K2HgThI6 in R3 by r²SCAN+rVV10 => normalized first moment of the occupied Th 5f projected density of states about the VBM -1.21 eV, I 5p orbital occupancy per atom 5.4, normalized first moment of the occupied I 5p projected density of states about the VBM -1.54 eV